First-principles data

amorphous SiO2 with 4.1 OH per 100 Å² of surface, Mo(CO)6 adsorbed on a full inhibitor layer of butylphosphonic acid (bound by BuPO3H2 + OH* → PC4H10O3* + H2O; 3.4 per nm²), 1.45 nm² periodic slab model; r²SCAN+rVV10 (remark: not checked against measurements; one patch of a glass that a learned potential made; the slab has a lower form); molecular adsorption energy (negative if bound): -0.82 eV
clean ruthenium (0001) surface, (cyclopentadienyl)tris(dimethylamido)hafnium adsorbed on a full inhibitor layer of thiophene (bound by thiophene → C4H4S*; 2.5 per nm²), less one molecule per cell,, 1.57 nm² periodic slab model; optB88-vdW//r²SCAN+rVV10 (remark: not checked against measurements); molecular adsorption energy (negative if bound): -1.22 eV
amorphous HfO2 with 6.7 OH per nm², TiCl4 adsorbed, 1.19 nm² cell; ωB97M-V//r²SCAN+rVV10 (remark: not checked against measurements; includes a surface proton's move; one patch of a glass that a learned potential made; the adsorbed molecule has a nearly broken bond); molecular adsorption energy (negative if bound): -2.33 eV
clean copper (100) surface, H2 adsorbed, 1.01 nm² periodic slab model; optB88-vdW//r²SCAN+rVV10 (remark: not checked against measurements); molecular adsorption energy (negative if bound): 0.08 eV
amorphous Si3N4 with 4.3×10¹⁴ cm⁻² NH2 and 4.3×10¹⁴ cm⁻² NH, tricarbonyl(trimethylenemethane)ruthenium adsorbed on a full inhibitor layer of butanal (bound by butanal → C4H8O*; 0.9 per nm²), 1.16 nm² periodic slab model; HSE06-D3(BJ)//r²SCAN+rVV10 (remark: not checked against measurements; one patch of a glass that a learned potential made; the slab has a lower form); molecular adsorption energy (negative if bound): -0.82 eV
amorphous Al2O3 with 7.2 OH per nm², 3-hexyne adsorbed, 1.11 nm² cell; HSE06-D3(BJ)//r²SCAN+rVV10 (remark: not checked against measurements; includes a surface proton's move; one patch of a glass that a learned potential made; the slab has a lower form); molecular adsorption energy (negative if bound): -0.88 eV
amorphous TiO2 with 4.1 OH per 100 Å² of surface, tetrakis(tert-butoxo)hafnium adsorbed, 1.46 nm² periodic slab model; ωB97M-V//r²SCAN+rVV10 (remark: not checked against measurements; crowded by its periodic images; one patch of a glass that a learned potential made); molecular adsorption energy (negative if bound): -2.58 eV
amorphous MoO3 with 4.1 OH per nm² (a model of molybdenum's native oxide), Hf(NO3)4 adsorbed, 1.46 nm² cell; HSE06-D3(BJ)//r²SCAN+rVV10 (remark: not checked against measurements; one patch of a glass that a learned potential made); molecular adsorption energy (negative if bound): -0.88 eV
Cl-passivated Si(100)-2×1 with each dimer atom bonded to one Cl, (tert-butyl)phosphine adsorbed, 1.18 nm² periodic slab model; r²SCAN+rVV10 (remark: not checked against measurements); molecular adsorption energy (negative if bound): -0.29 eV
bare W(110), (diisopropylamino)silane adsorbed on a full inhibitor layer of butanethiol (bound by BuSH → C4H9* + S* + ½ H2; 2.7 per nm²), 1.48 nm² cell; optB88-vdW//r²SCAN+rVV10 (remark: not checked against measurements; the inhibitors move aside, over an unknown barrier); molecular adsorption energy (negative if bound): -1.44 eV
clean (100)-oriented TiN surface, RuO4 adsorbed on a full inhibitor layer of butanethiol (bound by BuSH → C4H9S* + ½ H2; 5.6 per nm²), less one molecule per cell,, 1.78 nm² periodic slab model; rev-vdW-DF2//r²SCAN+rVV10 (remark: not checked against measurements; its electronic state is in doubt; the adsorbed precursor is ionized, so this holds only at about one per cell; the reference layer relaxed to a lower form); molecular adsorption energy (negative if bound): -0.68 eV
amorphous Si2N2O surface terminated with 1.7 NH2, 3.4 OH and 3.4 NH groups per nm², SiHCl3 adsorbed, 1.18 nm² periodic slab model; optB88-vdW//r²SCAN+rVV10 (remark: not checked against measurements; includes a surface proton's move; one patch of a glass that a learned potential made; the slab has a lower form); molecular adsorption energy (negative if bound): -0.60 eV